DFT results

VFe$_{4}$Ir (C2/m, #12) by DFT (r2SCAN) (remark: metallic, and in good metals electrons carry most of the heat) -> B/G ratio 1.83, longitudinal sound velocity 5.61 km/s, transverse sound velocity 3.15 km/s, average sound velocity 3.51 km/s, θ$_{Debye}$ 449 K, minimal lattice thermal conductivity (k$_{min}$) 1.2 W m⁻¹ K⁻¹
Dy5S7 (C2/m) by DFT (r2SCAN) (remark: metallic, and in good metals electrons carry most of the heat) -> B/G ratio 2.00, longitudinal sound velocity 4.73 km/s, transverse sound velocity 2.59 km/s, average sound velocity 2.89 km/s, θ$_{Debye}$ 304 K, minimal lattice thermal conductivity (k$_{min}$) 0.69 W m⁻¹ K⁻¹